Computed values

| Crystal | Symmetry | Functional | Remark | Energy of formation [eV/atom] |
|---|---|---|---|---|
| orthorhombic InGaAl2N3P | #44 | r2SCAN | - | -0.66 |
| In2Al5P7 | R3m | r2SCAN | - | -0.61 |
| InNi8CuSn2 | P3m1 | HSE06 | - | -0.07 |
| tetragonal Al4PAsSb2 | #121 | PBEsol | - | -0.26 |
| K3NbO8 | I-42m | MACE-MPA-0 (machine-learned potential) | - | -1.55 |
| monoclinic Co2Ni2In2BiSb | #6 | PET-OMat-S (machine-learned potential) | - | 0.02 |
| monoclinic V2InO6 | #12 | optB88-vdW | doubtful: it includes the strain energy of another functional's geometry | -2.39 |
| orthorhombic RuIr | #51 | RPA@PBEsol | doubtful: it includes the strain energy of another functional's geometry | -0.07 |
| Rh3PtAl4 | Pmmm | PBEsol | - | -1.05 |
| KMgBiI6 | P312 | PBEsol+D3(BJ) | doubtful: it includes the strain energy of another functional's geometry | -1.22 |
| trigonal Zn2BeCd3Se6 | #156 | HSE06 | - | -0.75 |
| Be2Zn3S5 | R3m | HSE06 | doubtful: it includes the strain energy of another functional's geometry | -0.98 |
| tetragonal AgPt | #123 | PBEsol | - | 0.06 |
| Ti4RuRh | P4/mmm | PBEsol | - | -0.58 |
| tetragonal BaCaZr2O6 | #123 | r2SCAN | - | -3.55 |
| tetragonal Cs3Cu2I | #123 | LDA | - | -0.27 |